Computed values

Y4Se3S [Pm-3m]
functional: r²SCAN
formation energy from the elements: -2.1 eV atom⁻¹

MgTiPtZn [F-43m]
functional: HSE12s
calculated VBM–CBM gap: 0.0 eV

ZnGaAlS<sub>3</sub>O [P1]
functional: SevenNet-0 (machine-learned potential)
Hill shear modulus: 25.81 GPa
Hill-averaged Young's modulus: 66.21 GPa
maximum phonon frequency at Γ (simulation cell): 652.6 cm-1
energy of mixing ΔE<sub>mix</sub> (reference states: ZnGaAlS<sub>4</sub> and ZnGaAlO<sub>4</sub>, both in space group I-4): 49.33 meV/atom
Poisson's ratio (Hill): 0.283
longitudinal wave velocity of the polycrystalline aggregate: 5.045 km/s

Mo<sub>2</sub>Si<sub>3</sub>C<sub>5</sub> [R3m], (0001) in-plane biaxial strain of +2%
functional: LDA
atomic volume: 11 Å3/atom